monoclinic Li2Ga2SeS3 (C2) / DFT-PBEsol / atomic volume: 21 Å³/atom
trigonal BaBePH (P3m1) / r2SCAN+D4 / atomic volume: 17 Å³/atom
Ga2Al2BN5 (Imm2) / DFT-PBEsol / enthalpy of formation: -0.9 eV/atom
HfTiSe4 (Imma), (110) surface, 7.7 Å film / DFT-r2SCAN / E_vac − E_CBM: 5.3 eV